When HgZnO2 (space group Pna21) is calculated with HSE06, the calculated minimum direct band gap is 2.92 eV, the calculated band gap in the presence of spin-orbit coupling is 2.65 eV and the calculated lowest direct energy gap with spin–orbit effects is 2.94 eV.

When CdH10C8O12 (space group P-1) is calculated with HSE06, the calculated minimum direct band gap is 4.10 eV and the calculated band gap in the presence of spin-orbit coupling is 4.10 eV.

When La3Zn3Ge2SbO14 (space group P321) is calculated with r²SCAN, the calculated minimum direct band gap is 3.65 eV and the calculated band gap in the presence of spin-orbit coupling is 3.55 eV.

We ran HSE06 on C26H20N4O18Tb2 (space group P-1) (remark: 4f levels left out) and found that its calculated minimum direct band gap is 4.44 eV.

When K2NpTe3 (space group C2/m) is calculated with HSE06, the calculated minimum direct band gap is 1.80 eV.

When Rb2AuBi (space group Cmcm) is calculated with HSE06, the calculated minimum direct band gap is 1.49 eV, the calculated band gap in the presence of spin-orbit coupling is 1.41 eV and the calculated lowest direct energy gap with spin–orbit effects is 1.52 eV.

When Mn2(SO3)(OH)2 (space group Pnma) is calculated with HSE06, the calculated minimum direct band gap is 5.10 eV.

We ran HSE06 on Cs2NaNdI6 (space group Fm-3m) (remark: 4f levels left out) and found that its calculated minimum direct band gap is 4.03 eV, its calculated band gap in the presence of spin-orbit coupling is 3.79 eV and its calculated lowest direct energy gap with spin–orbit effects is 3.79 eV.

We ran HSE06 on C16H22N10O10 (space group P-1) and found that its calculated minimum direct band gap is 3.90 eV and its calculated band gap in the presence of spin-orbit coupling is 3.87 eV.

When Sc2PoS2 (space group Immm) is calculated with r2SCAN+rVV10, the calculated minimum direct band gap is 1.08 eV and the calculated band gap in the presence of spin-orbit coupling is 0.35 eV.

When YVS3 (space group Pnma) is calculated with HSE06, the calculated minimum direct band gap is 1.11 eV.

When Bi2SnSe4 (space group R-3m) is calculated with GW (G0W0 from r2SCAN), the calculated minimum direct band gap is 0.78 eV, the Z(VBM) is 0.76, the spectral weight of the quasiparticle peak at the CBM is 0.78, the calculated band gap in the presence of spin-orbit coupling is 0.29 eV and the calculated lowest direct energy gap with spin–orbit effects is 0.29 eV.

We ran HSE06 on Sr2BeO3 (space group Cmce) and found that its calculated minimum direct band gap is 5.63 eV and its calculated band gap in the presence of spin-orbit coupling is 5.50 eV.

When Cs2SrThSe4 (space group P2/m) is calculated with r2SCAN+rVV10, the calculated minimum direct band gap is 2.23 eV and the calculated band gap in the presence of spin-orbit coupling is 2.15 eV.

We ran HSE06 on MnH2Br6 (space group C2/c) and found that its calculated minimum direct band gap is 0.90 eV.

We ran HSE06 on ErOBr (space group P4/nmm) (remark: 4f levels left out) and found that its calculated minimum direct band gap is 5.58 eV.